| Crystal | System | Method | Remark | Result |
|---|---|---|---|---|
| gas-phase ligand exchange between MoO2Cl2 and SiF4 to form MoO2ClF and SiClF3 | - | transition-state theory with Eckart tunneling on r²SCAN-D4//ωB97X-D3(BJ) | not checked against measurements | log₁₀ of the second-order rate constant (cm³ molecule⁻¹ s⁻¹) in the infinite-pressure limit at 100 °C -28.9; log₁₀ of the second-order rate constant (cm³ molecule⁻¹ s⁻¹) in the infinite-pressure limit at 200 °C -25.9; log₁₀ of the second-order rate constant (cm³ molecule⁻¹ s⁻¹) in the infinite-pressure limit at 300 °C -23.9; log₁₀ of the second-order rate constant (cm³ molecule⁻¹ s⁻¹) in the infinite-pressure limit at 400 °C -22.5 |
| gas-phase ligand exchange between SiHBr3 and BH3 to form SiH2Br2 and BH2Br | - | transition-state theory with Eckart tunneling on r²SCAN-D4//ωB97X-D3(BJ) | not checked against measurements | log₁₀ of the second-order rate constant (cm³ molecule⁻¹ s⁻¹) in the infinite-pressure limit at 100 °C -18.5; log₁₀ of the second-order rate constant (cm³ molecule⁻¹ s⁻¹) in the infinite-pressure limit at 200 °C -17.4; log₁₀ of the second-order rate constant (cm³ molecule⁻¹ s⁻¹) in the infinite-pressure limit at 300 °C -16.7; log₁₀ of the second-order rate constant (cm³ molecule⁻¹ s⁻¹) in the infinite-pressure limit at 400 °C -16.1 |
| reaction of BBr2OH with H2O to form BBr(OH)2 and HBr in the gas phase | - | transition-state theory with Eckart tunneling on r²SCAN-D4//ωB97X-D3(BJ) | the same calculation in ωB97M-V missed its lab check on rates | log₁₀ of the second-order rate constant (cm³ molecule⁻¹ s⁻¹) in the infinite-pressure limit at 100 °C -16.2; log₁₀ of the second-order rate constant (cm³ molecule⁻¹ s⁻¹) in the infinite-pressure limit at 200 °C -15.7; log₁₀ of the second-order rate constant (cm³ molecule⁻¹ s⁻¹) in the infinite-pressure limit at 300 °C -15.3; log₁₀ of the second-order rate constant (cm³ molecule⁻¹ s⁻¹) in the infinite-pressure limit at 400 °C -15.0 |
| the gas-phase ligand exchange NiCl2 + SiH2Cl2 → NiHCl + SiHCl3 | - | transition-state theory with Eckart tunneling on CCSD(T)//ωB97X-D3(BJ) (ωB97X-V for some structures) | not checked against measurements; its basis overbinds saddles with such heavy atoms, so the barrier is probably too low | log₁₀ of the second-order rate constant (cm³ molecule⁻¹ s⁻¹) in the infinite-pressure limit at 100 °C -19.1; log₁₀ of the second-order rate constant (cm³ molecule⁻¹ s⁻¹) in the infinite-pressure limit at 200 °C -18.0; log₁₀ of the second-order rate constant (cm³ molecule⁻¹ s⁻¹) in the infinite-pressure limit at 300 °C -17.3; log₁₀ of the second-order rate constant (cm³ molecule⁻¹ s⁻¹) in the infinite-pressure limit at 400 °C -16.7 |
| the gas-phase addition CrO2Cl2 + BCl3 → CrO(BCl2O)Cl3 | - | transition-state theory with Eckart tunneling on PW6B95-D3(BJ)//ωB97X-D3(BJ) | not checked against measurements; part of the path wasn't followed, so the barrier may be higher; may be far slower at low pressure | log₁₀ of the second-order rate constant (cm³ molecule⁻¹ s⁻¹) in the infinite-pressure limit at 100 °C -22.8; log₁₀ of the second-order rate constant (cm³ molecule⁻¹ s⁻¹) in the infinite-pressure limit at 200 °C -21.2; log₁₀ of the second-order rate constant (cm³ molecule⁻¹ s⁻¹) in the infinite-pressure limit at 300 °C -20.1; log₁₀ of the second-order rate constant (cm³ molecule⁻¹ s⁻¹) in the infinite-pressure limit at 400 °C -19.3 |
| formation of MoH(C6H6)(OH)(CO)2 from Mo(C6H6)(CO)2 and H2O by gas-phase oxidative addition | - | transition-state theory with Eckart tunneling on r²SCAN-D4//ωB97X-D3(BJ) | the same calculation in ωB97M-V missed its lab check on rates; may be far slower at low pressure | log₁₀ of the second-order rate constant (cm³ molecule⁻¹ s⁻¹) in the infinite-pressure limit at 100 °C -14.3; log₁₀ of the second-order rate constant (cm³ molecule⁻¹ s⁻¹) in the infinite-pressure limit at 200 °C -14.1; log₁₀ of the second-order rate constant (cm³ molecule⁻¹ s⁻¹) in the infinite-pressure limit at 300 °C -13.9; log₁₀ of the second-order rate constant (cm³ molecule⁻¹ s⁻¹) in the infinite-pressure limit at 400 °C -13.7 |
| gas-phase abstraction Ru(cod)(CO)3 + Cl → Ru(cyclo[CH2CH2CHCHCH2CHCHCH])(CO)3 + HCl | cod: 1,5-cyclooctadiene | transition-state theory with Eckart tunneling on r²SCAN-D4//ωB97X-D3(BJ) | not checked against measurements; in ωB97M-V at 300 °C it's limited by collisions, so only an upper bound; overstated, as the saddle lies below the reactants | log₁₀ of the second-order rate constant (cm³ molecule⁻¹ s⁻¹) in the infinite-pressure limit at 100 °C -9.4; log₁₀ of the second-order rate constant (cm³ molecule⁻¹ s⁻¹) in the infinite-pressure limit at 200 °C -9.4; log₁₀ of the second-order rate constant (cm³ molecule⁻¹ s⁻¹) in the infinite-pressure limit at 300 °C -9.3; log₁₀ of the second-order rate constant (cm³ molecule⁻¹ s⁻¹) in the infinite-pressure limit at 400 °C -9.3 |
| reaction of Ti(OH)Cl3 with H2O to form Ti(OH)2Cl2 and HCl in the gas phase | - | transition-state theory with Eckart tunneling on ωB97M-V//ωB97X-D3(BJ) | this method missed its lab check on rates | log₁₀ of the second-order rate constant (cm³ molecule⁻¹ s⁻¹) in the infinite-pressure limit at 100 °C -19.3; log₁₀ of the second-order rate constant (cm³ molecule⁻¹ s⁻¹) in the infinite-pressure limit at 200 °C -18.2; log₁₀ of the second-order rate constant (cm³ molecule⁻¹ s⁻¹) in the infinite-pressure limit at 300 °C -17.4; log₁₀ of the second-order rate constant (cm³ molecule⁻¹ s⁻¹) in the infinite-pressure limit at 400 °C -16.8 |
| protolysis of Al(CH3CH(CH3)O)(CH3)2 by HBr in the gas phase, giving Al(CH3CH(CH3)O)(CH3)Br and CH4 | - | transition-state theory with Eckart tunneling on PW6B95-D3(BJ)//ωB97X-D3(BJ) | the same calculation in ωB97M-V missed its lab check on rates | log₁₀ of the second-order rate constant (cm³ molecule⁻¹ s⁻¹) in the infinite-pressure limit at 100 °C -14.7; log₁₀ of the second-order rate constant (cm³ molecule⁻¹ s⁻¹) in the infinite-pressure limit at 200 °C -14.5; log₁₀ of the second-order rate constant (cm³ molecule⁻¹ s⁻¹) in the infinite-pressure limit at 300 °C -14.3; log₁₀ of the second-order rate constant (cm³ molecule⁻¹ s⁻¹) in the infinite-pressure limit at 400 °C -14.2 |
| gas-phase protolysis of Ni(acac)2 by HCOOH to Ni(HCOO)(acac) + Hacac | Hacac: acetylacetone (enol), acac: acetylacetonate | transition-state theory with Eckart tunneling on r²SCAN-D4//ωB97X-D3(BJ) (ωB97X-V for some structures) | the same calculation in ωB97M-V missed its lab check on rates; a ground state's spin is unsure; overstated, as the saddle lies below the reactants; another path may be far faster | log₁₀ of the second-order rate constant (cm³ molecule⁻¹ s⁻¹) in the infinite-pressure limit at 100 °C -15.0; log₁₀ of the second-order rate constant (cm³ molecule⁻¹ s⁻¹) in the infinite-pressure limit at 200 °C -15.0; log₁₀ of the second-order rate constant (cm³ molecule⁻¹ s⁻¹) in the infinite-pressure limit at 300 °C -15.0; log₁₀ of the second-order rate constant (cm³ molecule⁻¹ s⁻¹) in the infinite-pressure limit at 400 °C -14.9 |
| gas-phase protolysis Hf(N(CH3)2)3Cp + CH3OH → Hf(N(CH3)2)3(CH3O) + CpH | - | transition-state theory with Eckart tunneling on ωB97M-V//ωB97X-D3(BJ) | this method missed its lab check on rates; part of the path wasn't followed, so the barrier may be higher | log₁₀ of the second-order rate constant (cm³ molecule⁻¹ s⁻¹) in the infinite-pressure limit at 100 °C -22.3; log₁₀ of the second-order rate constant (cm³ molecule⁻¹ s⁻¹) in the infinite-pressure limit at 200 °C -20.8; log₁₀ of the second-order rate constant (cm³ molecule⁻¹ s⁻¹) in the infinite-pressure limit at 300 °C -19.7; log₁₀ of the second-order rate constant (cm³ molecule⁻¹ s⁻¹) in the infinite-pressure limit at 400 °C -19.0 |
| formation of IrH(CH3)Cl3 from IrCl3 and CH4 by gas-phase oxidative addition | - | transition-state theory with Eckart tunneling on r²SCAN-D4//ωB97X-D3(BJ) | the same calculation in ωB97M-V missed its lab check on rates; part of the path wasn't followed, so the barrier may be higher; needs a change of spin, so may be far slower; may be far slower at low pressure; strong spin-orbit coupling is left out | decadic logarithm of the infinite-pressure rate coefficient in cm³ s⁻¹ molecule⁻¹ for the triplet route at 100 °C -15.0; decadic logarithm of the infinite-pressure rate coefficient in cm³ s⁻¹ molecule⁻¹ for the triplet route at 200 °C -14.5; decadic logarithm of the infinite-pressure rate coefficient in cm³ s⁻¹ molecule⁻¹ for the triplet route at 300 °C -14.2; decadic logarithm of the infinite-pressure rate coefficient in cm³ s⁻¹ molecule⁻¹ for the triplet route at 400 °C -13.9 |